formula	symmetry	case	functional	remark	result
CaO2Zn	R3m	-	r²SCAN	-	hole mass (harmonic mean over directions) 1.469 m_e
quartz (O2Si)	P3_221	-	PBE	doubtful	hole mass (harmonic mean over directions) 3.663 m_e
AlAs4B3	P-43m	under biaxial strain of -4.5% in the (001) plane, other dimensions fixed	PBEsol	-	hole mass (harmonic mean over directions) 0.263 m_e; energy relative to the unstrained cell 61.66 meV/atom; mean in-plane stress, positive in tension -14.89 GPa
YGaN2	P-4m2	-0.75% uniaxial strain along [001]	PBE	-	hole mass (harmonic mean over directions) 1.480 m_e; energy relative to the unstrained cell 0.201 meV/atom; uniaxial stress, positive in tension -0.545 GPa
CsSrBr3	Pnma	+3% biaxial strain in the (001) plane, other dimensions held	PBE	doubtful	hole mass (harmonic mean over directions) 3.972 m_e
Al7As4Sb3	R3m	-	PBE	-	hole mass (harmonic mean over directions) 0.247 m_e
monoclinic O2Zr	-	+3.6% shear, axes [010] and [001]	PBEsol	doubtful: the differences between the cells may be largely numerical noise or rounding	hole mass (harmonic mean over directions) 2.442 m_e
HfPtS4	P2/m	-0.75% biaxial strain in the (100) plane	MS2	-	hole mass (harmonic mean over directions) 0.634 m_e
ordered Hf0.5Ti0.5O2	P2_1/m	-	PBEsol	doubtful	hole mass (harmonic mean over directions) 1.131 m_e
AlGaInP3	Imm2	-	LDA	-	hole mass (harmonic mean over directions) 0.206 m_e
ordered Ge0.25Si0.75O2	C2	-	PBEsol	-	hole mass (harmonic mean over directions) 2.300 m_e
O6PPbSb	P312	-	mBJ	-	hole mass (harmonic mean over directions) 0.730 m_e